Calculated properties

Formula  Case  Theory  Remark  Singlet TS enthalpy relative to isolated reactants (T = 298 K) [kJ mol⁻¹]
gas-phase reaction HfI4 + SiH3OH → Hf(OSiH3)I3 + HI  second reactant: a molecular model of a lone silanol, in its smallest model; surface modeled: silica  ωB97M-V//ωB97X-D3(BJ)  not checked against measurements  -3.3
the gas-phase silylation Hf(CH3O)4 + SiH4 → Hf(CH3O)3(SiH3) + CH3OH  -  PW6B95-D3(BJ)//ωB97X-D3(BJ)  not checked against measurements; the saddle lies below the separated products  147.4